Computed values

Task: estimate the SevenNet-0 (machine-learned potential) result for In4GaPSb4 (space group Imm2).
Answer: V/N 33.0 Å3/atom

Task: estimate the PBEsol result for Sn2Ge3Se5 (space group R-3m).
Answer: V/N 23.4 Å3/atom